When CsRb2FeCl5 (I4/mcm, #140) is calculated with r²SCAN+U+rVV10, the electric field gradient V_zz at Cs is -3.76 ×10²¹ V/m², the Cs-site field-gradient asymmetry parameter is 0.00, the absolute value of the nuclear quadrupole coupling constant of cesium is 0.312 MHz, the highest Cs NQR frequency is 0.067 MHz, the electric field gradient V_zz at Rb is -3.99 ×10²¹ V/m² and the Rb-site field-gradient asymmetry parameter is 0.04. We ran r2SCAN on Sc2FeAl3 (R-3m, #166) and found that its electric field gradient V_zz at Al is -1.78 ×10²¹ V/m², its Al-site field-gradient asymmetry parameter is 0.09, its absolute value of the nuclear quadrupole coupling constant of aluminum is 6.31 MHz and its highest Al NQR frequency is 1.89 MHz. We ran r2SCAN on Ca3Pd20Si6 (Fm-3m, #225) and found that its electric field gradient V_zz at Si is 1.55 ×10²¹ V/m² and its Si-site field-gradient asymmetry parameter is 0.00. When NiAlCrO4 (P4122, #91) is calculated with r²SCAN+U, the electric field gradient V_zz at Ni is -0.32 ×10²¹ V/m², the Ni-site field-gradient asymmetry parameter is 0.27, the absolute value of the nuclear quadrupole coupling constant of nickel is 1.24 MHz, the highest Ni NQR frequency is 0.627 MHz, the electric field gradient V_zz at Al is -0.66 ×10²¹ V/m² and the Al-site field-gradient asymmetry parameter is 0.89.